{"compound": "hexagonal close-packed Ti", "system": "single antimony impurity atom", "method": "r²SCAN", "Ti-site substitutional solution enthalpy of Sb [eV]": -1.34, "solution energy of Sb on the Ti site at saturation [eV]": 0.44, "relaxation volume of Sb on the Ti site [Å³]": 2.5}